Computed values

Formula & Symmetry & Case & Theory & Result \\
\hline
tetragonal zirconium nitride (Zr₂N) & P4₂/mnm & (1 0 0) slab, 10.7 Å film & CHGNet 0.3.0 (machine-learned potential) & surface energy 1.22 J/m^2 \\
tetragonal Nb₄CN₂ & I4̄m2 & oxygen substitutional on nitrogen (site 2 of 2), 1 in 10 & DFT (PBEsol) & electronic density of states near the Fermi level (within about 0.4 eV) 0.443 states/eV per atom \\